Computed values

At the r²SCAN level, ScPt4 in Imma shows an average QTAIM charge of Sc of 1.74 e and an average QTAIM charge of Pt of -0.43 e. According to r²SCAN, WCoLa3O6S3 in P63/m, hexagonal has an average QTAIM charge of La of 2.15 e, an average QTAIM charge of Co of 0.84 e, an average QTAIM charge of W of 3.05 e, an average QTAIM charge of O of -1.25 e and an average QTAIM charge of S of -0.95 e. According to r²SCAN, Ga11PdMg17 in Cm, monoclinic has an average QTAIM charge of Mg of 1.39 e, an average QTAIM charge of Pd of -3.14 e and an average QTAIM charge of Ga of -1.87 e. According to r²SCAN, Mn4CrTa in F-43m, cubic has an average QTAIM charge of Ta of 0.70 e, an average QTAIM charge of Cr of 0.48 e and an average QTAIM charge of Mn of -0.30 e. At the r²SCAN+rVV10 level, SF7B in Pnma, orthorhombic shows an average QTAIM charge of B of 2.52 e, an average QTAIM charge of S of 2.85 e and an average QTAIM charge of F of -0.77 e. According to r²SCAN, Ag5F2 in C2/m, monoclinic has an average QTAIM charge of Ag of 0.29 e and an average QTAIM charge of F of -0.72 e. At the r²SCAN level, Co5MgSc2B2 in P4/mbm, tetragonal shows an average QTAIM charge of Sc of 1.54 e, an average QTAIM charge of Mg of 1.55 e, an average QTAIM charge of Co of -0.71 e and an average QTAIM charge of B of -0.55 e. According to r²SCAN+U, CoSr2O4 in P21/c, monoclinic has an average QTAIM charge of Sr of 1.62 e, an average QTAIM charge of Co of 1.67 e and an average QTAIM charge of O of -1.23 e. At the r²SCAN level, LaCuAuSi2 in I-4m2 shows an average QTAIM charge of La of 1.55 e, an average QTAIM charge of Cu of -0.09 e, an average QTAIM charge of Au of -1.10 e and an average QTAIM charge of Si of -0.18 e. According to r²SCAN, Pt5Rh6Ni in Immm, orthorhombic has an average QTAIM charge of Ni of 0.40 e, an average QTAIM charge of Rh of 0.13 e and an average QTAIM charge of Pt of -0.24 e. According to r²SCAN, Nb4RhPt3 in C2/m has an average QTAIM charge of Nb of 1.11 e, an average QTAIM charge of Rh of -0.79 e and an average QTAIM charge of Pt of -1.21 e. According to r²SCAN, SnHgCuAgS4 in I-4, tetragonal has an average QTAIM charge of Ag of 0.42 e, an average QTAIM charge of Cu of 0.56 e, an average QTAIM charge of Hg of 0.59 e, an average QTAIM charge of Sn of 1.54 e and an average QTAIM charge of S of -0.78 e.